r²SCAN+rVV10 gives tetragonal Sn(101)/MAX-phase Ti₂AlN(0001), coincidence cell 2 an ideal work of separation (W_sep) of 3.17 J/m^2, a shortest interatomic distance across the interface of 2.82 angstrom and a contact potential difference (CPD) of -0.769 eV. r²SCAN+rVV10 gives cubic BAs(110)/cubic ScNiSb(110) an ideal work of separation (W_sep) of 1.57 J/m^2, a shortest interatomic distance across the interface of 2.07 angstrom and an interface dipole potential step ΔV of 1.06 eV.